First-principles data

NH2/H-terminated AlN(10-10) (one NH2 on each top-layer Al, one H on each top-layer N), Br atom (no bond to the surface; accepting 4 H bonds from N) of reacted HBr (split into Br (with no bond to the surface) and H (on N)), 1.08 nm⁻² coverage; PBEsol ΔSCF on r2SCAN+rVV10 geometries (remark: not checked against measurements; other products may be lower); Br 3d5/2 BE shift (reference: Br attached to H in HBr vapor): -5.54 eV
hydroxylated monoclinic HfO2(-111), with 2.3 terminal OH and 2.3 bridging OH per nm², Br atom (bonded to Br; accepting an H bond from O) of intact adsorbed Br2, coverage 0.76 per nm²; PBEsol ΔSCF on r2SCAN+rVV10 geometries (remark: not checked against measurements); chemical shift ΔEb of the bromine 3d5/2 binding energy relative to bromine bonded to bromine in Br2 vapour: -2.99 eV
hydroxylated α-Al2O3(0001) termination with 15.3 μ-OH/nm², Br atom (in AlBr2; bonded to Al; accepting an H bond from O; one of 2 alike) of the adsorbed product of the step O-H* + AlBr3 → O-AlBr2* + HBr, 0.73 nm⁻² coverage; HSE06 ΔSCF on r2SCAN+rVV10 geometries (remark: not checked against measurements; the product may have lower forms); Br 3d5/2 BE shift (reference: Br attached to Al in AlBr3 vapor): -3.93 eV
bare Cu(111), Br atom (in BrH2Si; bonded to Si, and to Cu of the surface) of reacted SiH2Br2 (split into BrH2Si (on Cu) and Br (on Cu)), coverage 1.14 per nm²; RPBE ΔSCF on r2SCAN+rVV10 geometries (remark: not checked against measurements; other products may be lower); Br 3d5/2 binding energy shift relative to Br bonded to Si in gas-phase SiH2Br2 (work function of the adsorbate-free surface added): -2.64 eV
clean NiSi(010) (Pnma setting, b the shortest axis), Br atom (in Br3Ti; bonded to Ti, and to Si of the surface) of reacted TiBr4 (split into Br3Ti (on Ni and Si) and Br (on Si)), 0.89 nm⁻² coverage; RPBE ΔSCF on r2SCAN+rVV10 geometries (remark: not checked against measurements; the thin slab distorts; the surface is metastable, as it has a lower form; other products may be lower); Br 3d5/2 binding energy shift relative to Br bonded to Ti in gas-phase TiBr4 (work function of the adsorbate-free surface added): -2.20 eV
bare W(110), Br atom (in Br2Ti; bonded to Ti, and to W of the surface; one of 2 alike) of reacted TiBr4 (split into Br2Ti (on W) and 2 × Br (on W)), coverage 0.88 per nm²; RPBE ΔSCF on r2SCAN+rVV10 geometries (remark: not checked against measurements; other products may be lower); Br 3d5/2 binding energy shift relative to Br bonded to Ti in gas-phase TiBr4 (work function of the adsorbate-free surface added): -1.88 eV
Ir(111)-(2×2) with 0.25 ML of O in fcc sites, Br atom (bonded to 3 Ir of the surface; Br-surface Ir 2.54 to 2.80 Å) of reacted SiBr4 (split into Br2Si (on Ir and O) and 2 × Br (on Ir)), 0.98 nm⁻² coverage; RPBE ΔSCF on r2SCAN+rVV10 geometries (remark: not checked against measurements; other products may be lower); Br 3d5/2 binding energy shift relative to Br bonded to Si in gas-phase SiBr4 (work function of the adsorbate-free surface added): -2.35 eV